As7 Ca4 Sn1 (Cm) by HSE06 (remark: doubtful) → E_mix (ref. CaSn₂ and CaAs₂, both Cmcm) 8.334 meV atom⁻¹